Computed values

Formula; Symmetry; Theory; Average volume per atom [Å3/atom]
Rb2KIrH6; Fm-3m, No. 225; r2SCAN; 15.6
Na2MgF4; Pbam, No. 55; r2SCAN; 11.7
LiSrEuTeO6; Pc, No. 7; r2SCAN; 12.4
RbAg2Cd2Cl7; I4/mmm, No. 139; r2SCAN+rVV10; 25.0
YTi2In4; I4/mmm, No. 139; r2SCAN; 22.0
Th(BH4)3; Fm-3c, No. 226; r2SCAN; 11.8
BiGa2O2(AsO4); C2/c, No. 15; r2SCAN; 14.0
La2AgAl2; C2/m, No. 12; r2SCAN; 26.2
Ru3Ir7; C2/m, No. 12; r2SCAN; 14.0
TiAgAu2; P4/mmm, No. 123; r2SCAN; 17.2
SrGeV2O8; C2/m, No. 12; r2SCAN; 13.7
VFe2Pt2; C2/m, No. 12; r2SCAN; 13.9
La2MnPd4As3; P-4m2; r2SCAN; 19.6
ZnNb6S8; P-3, No. 147; r2SCAN; 18.1
Y8CoIr2; C2/m, No. 12; r2SCAN; 28.3
Zn2Ga4Sn; C2/m, No. 12; r2SCAN; 18.4
Tl3Zn2NiF9; P-3m1, No. 164; r2SCAN+U; 13.9
CrNi12Ga3; P4/mmm, No. 123; r2SCAN; 11.0
YCuPH; P4/nmm, No. 129; r2SCAN; 13.8
K2LiAgSe2; Ibam, No. 72; r2SCAN+rVV10; 24.7
Ti4NbBi4; I4/m; r2SCAN; 23.4
Tl4CePu3S8; R-3m, No. 166; r2SCAN+rVV10; 27.2
HfFePd6; P4/mmm, No. 123; r2SCAN; 15.1
Ba3LaSe4; Cmmm, No. 65; r2SCAN+rVV10; 33.5